Simulation summary

Li4TiMoO6 [C2] by r²SCAN+U => formation energy per atom -2.51 eV/atom
FeNi2 [I4/mmm] by r²SCAN => volume per atom 10.9 Å^3/atom
TlFe2Cl6 [C2] by r²SCAN+U+rVV10 => average Tl Bader charge 0.80 e, average Fe Bader charge 1.46 e, average Cl Bader charge -0.62 e
Sr3Cu2Ga7 [R-3m] by r²SCAN (remark: metallic, and in good metals electrons carry most of the heat) => ratio of bulk modulus to shear modulus 1.51, P-wave velocity VP 4.31 km/s, sound velocity vT (shear mode) 2.56 km/s, mean acoustic wave velocity 2.83 km/s, Debye temperature θD 310 K, κph,min 0.71 W/(m·K)
Y2Ga [Pnma] by r²SCAN => Curie point 341 K, magnetic transition temperature (MFA) 424 K, Curie-Weiss temperature θCW 424 K, width of the magnon spectrum 281 meV
BaV(SO4)2 [R-3] by r²SCAN with spin–orbit coupling => V orbital moment for magnetization along the c axis -0.028 Bohr magnetons, mL(V) with spins along the a direction -0.028 Bohr magnetons
MgAg3Au [Cmcm] by r²SCAN => average Mg Bader charge 1.60 e, average Ag Bader charge -0.20 e, average Au Bader charge -1.00 e
K2NpPuTe4 [P2/m] by r²SCAN+rVV10 => electron effective mass mn* (density of states) 5.3 mₑ, NC (300 K) 3e+20 cm^-3, splitting between the lowest CB and the next like-spin CB 0.00 eV, ΔE from CBM to opposite-spin CBM 1.22 eV, effective hole mass 0.94 mₑ, hole density-of-states effective mass 1.6 mₑ